At the r2SCAN-D4//ωB97X-D3(BJ) level, the unimolecular decomposition of AlH₂(NH₃)(g) to AlH(NH₃)(g) and H(g) (remark: not checked against measurements) shows a dissociation energy at 0 K of 2.74 eV.

At the r2SCAN-D4//ωB97X-D3(BJ) level, the gas-phase dissociation SbCl2(SMe) → SbCl(SMe) + Cl (remark: not checked against measurements) shows a dissociation energy at 0 K of 3.39 eV.

According to PBE0-D3(BJ)//ωB97X-D3(BJ), the gas-phase dissociation BMeEt → BEt + CH3 (remark: not checked against measurements) has a dissociation energy at 0 K of 3.51 eV.

At the ωB97M-V//ωB97X-D3(BJ) level, the gas-phase dissociation Ir(acac)(CO) → Ir(acac) + CO (acac: acetylacetonato) (remark: not checked against measurements; far from the other functionals) shows a dissociation energy at 0 K of 2.90 eV.

At the PBE0-D3(BJ)//ωB97X-D3(BJ) level, the unimolecular decomposition of SnH₃Br(g) to SnH₃(g) and Br(g) (remark: not checked against measurements) shows a dissociation energy at 0 K of 3.39 eV.

According to ωB97M-V//ωB97X-D3(BJ), the unimolecular decomposition of VOF(g) to VO(g) and F(g) (remark: not checked against measurements) has a dissociation energy at 0 K of 5.78 eV.

At the PBE0-D3(BJ)//ωB97X-D3(BJ) level, the unimolecular decomposition of TaBr₅(g) to TaBr₄(g) and Br(g) (remark: not checked against measurements) shows a dissociation energy at 0 K of 2.88 eV.

At the ωB97M-V//ωB97X-D3(BJ) level, the gas-phase dissociation Nb(OMe)3 → Nb(OMe)2 + OCH3 (remark: not checked against measurements) shows a dissociation energy at 0 K of 4.16 eV.

According to r2SCAN-D4//ωB97X-D3(BJ), the gas-phase dissociation RhCp(PF3) → RhCp + PF3 (remark: not checked against measurements; a ground state's spin is unsure) has a dissociation energy at 0 K of 2.17 eV.

At the r2SCAN-D4//ωB97X-D3(BJ) level, the gas-phase dissociation C2H5Br → CH3CHBr + H (parent molecule: bromoethane) (remark: not checked against measurements) shows a dissociation energy at 0 K of 3.92 eV.

According to ωB97M-V//ωB97X-D3(BJ), the unimolecular gas-phase decomposition of Rh(CO)₂(NO) to Rh(CO)₂ + NO (remark: not checked against measurements; unsure, as CCSD(T) disagrees) has a dissociation energy at 0 K of 1.58 eV.

At the CCSD(T)//ωB97X-D3(BJ) level, the unimolecular decomposition of MoClBr(g) to MoCl(g) and Br(g) (remark: not checked against measurements) shows a dissociation energy at 0 K of 3.31 eV.

According to r2SCAN-D4//ωB97X-D3(BJ), the gas-phase dissociation BCl(OMe) → B(OMe) + Cl (remark: not checked against measurements) has a dissociation energy at 0 K of 3.53 eV.

At the PBE0-D3(BJ)//ωB97X-D3(BJ) level, the unimolecular decomposition of IrClBr₂(g) to IrBr₂(g) and Cl(g) (remark: not checked against measurements) shows a dissociation energy at 0 K of 2.64 eV.

According to r2SCAN-D4//ωB97X-D3(BJ), the gas-phase dissociation GaMe(OSiMe3) → GaMe + OSiMe3 (remark: not checked against measurements) has a dissociation energy at 0 K of 3.15 eV.

According to r2SCAN-D4//ωB97X-D3(BJ), the gas-phase dissociation W(iPr)F5 → WF5 + iPr (remark: not checked against measurements) has a dissociation energy at 0 K of 1.98 eV.